crystal & space group & case & method & remark & result \\
\hline
Au2In & Fd-3m & - & optB88-vdW & - & density of states within about 0.2 eV of the Fermi level 0.479 states/eV per atom \\
PbSn & R-3m, No. 166 & -2% uniaxial strain along [1-100] & r²SCAN & - & density of states within about 0.2 eV of the Fermi level 0.161 states/eV per atom; energy relative to the unstrained cell 1.938 meV/atom; uniaxial stress, positive in tension -0.815 GPa \\
BeCd$_{2}$S$_{3}$ & I-4m2, No. 119 & - & r²SCAN & - & elastic constant C33 107.9 GPa; elastic constant C44 28.89 GPa; Poisson's ratio (Hill average) 0.344; longitudinal speed of sound in a polycrystal 4.907 km/s; transverse speed of sound in a polycrystal 2.396 km/s; elastic Debye temperature 289.1 K \\
Pd$_{2}$AuZn$_{3}$ & P4/mmm, No. 123 & - & GGA-PBEsol & - & elastic constant C33 168.1 GPa; elastic constant C44 72.67 GPa; Drude plasma energy (mean over directions) 7.117 eV; Drude plasma energy (in the basal plane) 6.730 eV; Drude plasma energy (along c) 7.836 eV; resistivity times mean free path, ρλ (mean over directions) 10.39 10⁻¹⁶ Ω m² \\
ordered CdSe$_{0.5}$S$_{0.5}$ & P3m1, No. 156 & 3 + 3 superlattice & GGA-PBEsol & - & volume 26 Å³/atom \\
Ag$_{2}$CdSiTe$_{4}$ & I-42m, No. 121 & - & r²SCAN & - & volume 32 Å³/atom \\
Zn3Cd & R-3m & on the lattice of Zn3In & r²SCAN & - & density of states within about 0.2 eV of the Fermi level 0.332 states/eV per atom; Drude plasma energy (mean over directions) 10.32 eV; Drude plasma energy (in the basal plane) 10.84 eV; Drude plasma energy (along c) 9.218 eV; resistivity times mean free path, ρλ (mean over directions) 7.146 10⁻¹⁶ Ω m²; resistivity times mean free path, ρλ (in the basal plane) 6.562 10⁻¹⁶ Ω m² \\
Ti$_{2}$Pt$_{2}$Ni$_{2}$InAl & P-4m2, No. 115 & at 6 GPa & MACE-MPA-0 (machine-learned potential) & - & lowest optical phonon at the zone centre (negative if imaginary) 77.39 cm⁻¹ \\
Mg6In2N & Fm-3m & - & LDA & without LO-TO splitting & highest zone-center phonon frequency 452 cm-1 \\
Ta$_{5}$Pt & Cmmm, No. 65 & - & GGA-PBEsol & - & density of states within about 0.2 eV of the Fermi level 0.761 states/eV per atom; shear modulus (Hill average) 79.12 GPa; Young's modulus (Hill average) 212.8 GPa; Poisson's ratio (Hill average) 0.344; longitudinal speed of sound in a polycrystal 4.324 km/s; transverse speed of sound in a polycrystal 2.106 km/s \\
ZrTiNi2Ge4 & P4mm & at 5 GPa & r²SCAN & without LO-TO splitting & highest zone-center phonon frequency 288 cm-1 \\
Cs2ZnF4 & I4/mmm & - & r²SCAN & - & mean lattice thermal conductivity at 300 K 1.913 W/(m K); lattice thermal conductivity across the c axis at 300 K 2.328 W/(m K); lattice thermal conductivity along the c axis at 300 K 1.081 W/(m K); mean lattice thermal conductivity at 300 K with a single isotope of each element 1.914 W/(m K) \\